We ran DFT-LDA on AlB3N3As (R3m) (remark: doubtful: it includes the strain energy of another functional's geometry) and found that its formation energy is -0.69 eV/atom. We ran DFT (PBEsol) on tetragonal CsSr₂SbO (P4/mmm, #123) and found that its formation energy is -1.36 eV/atom. When rhombohedral Cs₃PS₃ (R3m, #160) is calculated with r²SCAN+D3(BJ) (remark: doubtful: it includes the strain energy of another functional's geometry), the formation energy is -1.20 eV/atom. When tetragonal VZnGa₂ (P4/mmm, #123) is calculated with DFT (r2SCAN), the formation energy is -0.12 eV/atom. We ran RPA@r²SCAN on cubic TaPtIn (F4̄3m, #216) and found that its formation energy is -0.43 eV/atom. We ran PET-MAD-S 1.6 (machine-learned potential) on Ti2VMo9 (Immm) and found that its formation energy is -0.14 eV/atom. We ran DFT-LDA on cubic Ti₃In (Pm3̄n, #223) and found that its formation energy is -0.22 eV/atom. When tetragonal NbZn₂Ga (P4/mmm, #123) is calculated with DFT-LDA (remark: doubtful: it includes the strain energy of another functional's geometry), the formation energy is -0.30 eV/atom. We ran vdW-DF-cx on tetragonal MnPt₈ (I4/mmm, #139) (remark: doubtful: it includes the strain energy of another functional's geometry) and found that its formation energy is -0.15 eV/atom. When Zn2SnGeN4 (Pc) is calculated with DFT (r2SCAN), the formation energy is -0.21 eV/atom. We ran DFT-LDA on Al2LaCu (F-43m) and found that its formation energy is -0.20 eV/atom. We ran DFT (PBEsol) on tetragonal ordered Sr₀.₇₅Ca₀.₂₅NiC (I4̄2m, #121) and found that its formation energy is 0.10 eV/atom. We ran SevenNet-0 (machine-learned potential) on cubic Rh₃Sn (Pm3̄m, #221) and found that its formation energy is -0.31 eV/atom. We ran rev-vdW-DF2 on tetragonal Cd₄PbS₅ (I4/mmm, #139) (remark: doubtful: it includes the strain energy of another functional's geometry) and found that its formation energy is -0.64 eV/atom. When trigonal Nb₄CN (P3̄m1, #164) is calculated with vdW-DF-C09, the formation energy is -0.85 eV/atom. When tetragonal SrLiO₂ (P4/mmm, #123) is calculated with RPA@r²SCAN, the formation energy is -2.08 eV/atom.